{"formula": "Pt2AgAu", "sg": "P2/m", "case": "-1% biaxial strain in the (001) plane", "xc": "PET-MAD-S 1.6 (machine-learned potential)", "remark": "without LO-TO splitting", "top optical phonon [cm⁻¹]": 209}
{"formula": "In2Al2P3Sb", "sg": "R3m", "case": "+2% biaxial strain in the (11-20) plane", "xc": "DFT-PBEsol", "lowest optical phonon at the zone centre (negative if imaginary) [cm⁻¹]": 42.69}
{"formula": "LiMn3S4F2", "sg": "P-3m1", "case": "+2% uniaxial strain along [11-20], other dimensions held", "xc": "DFT-r2SCAN", "net moment [μB per atom]": 1.2}
{"formula": "TeZn", "case": "+1.6% uniaxial strain parallel to [111]", "xc": "DFT-PBEsol", "remark": "doubtful", "static permittivity": 12, "experimental value": "unstrained TeZn (sphalerite, F-43m): static permittivity 9.67"}
{"formula": "Ge3SSeTe", "sg": "Cm", "xc": "DFT-PBEsol", "mean electron mass [electron masses]": 0.23}
{"formula": "BaGeSe4Sr", "sg": "Pm, no. 6", "xc": "DFT (LDA)", "mean electron mass [electron masses]": 0.30}
{"formula": "TiNi4Ga", "sg": "Cmmm", "xc": "DFT-r2SCAN", "density [g/cm³]": 7.861, "mean distance to the nearest neighbour [Å]": 2.390, "lattice constant a [Å]": 4.676, "lattice constant b [Å]": 7.965, "lattice constant c [Å]": 3.997, "mean distance from the Ti site to its 18 nearest neighbours [Å]": 2.933}
{"formula": "GaH4InK2", "sg": "Amm2, no. 38", "xc": "PBEsol0", "transverse speed of sound in a polycrystal [km/s]": 2.002, "elastic Debye temperature [K]": 246.4}